* ordered Al0.75Ga0.25Se (I422, no. 97), under 3 GPa: revPBE D(E) averaged from about 0.2 eV below to about 0.2 eV above EF 0.053 states/eV per atom
* NbW3Se8 (niobium tungsten selenide), nanosheet, in the unit cell of NbW3S8: RPBE D(E) averaged from about 0.2 eV below to about 0.2 eV above EF 0.422 states/eV per atom
* Ni-Fe compound NiFe (Pm-3m, no. 221): GGA-PBE D(E) averaged from about 0.2 eV below to about 0.2 eV above EF 1.547 states/eV per atom, average band velocity magnitude at EF 2.682 10⁵ m/s, electron spin polarization in an energy window around EF -78.73 %, largest single-site spin moment (m_max) 2.715 μB; vs observed: Fe0.5Ni0.5 (alloy, Fm-3m): ordered moment 2.6 μB (for Fe, neutron diffraction and magnetometry)
* Ti3Co3Ge2Si (P-6, no. 174), uniaxially strained by +1.2% along [1-100]: r²SCAN D(E) averaged from about 0.2 eV below to about 0.2 eV above EF 0.720 states/eV per atom, elastic strain energy 1.352 meV/atom, uniaxial stress (tension positive) 2.634 GPa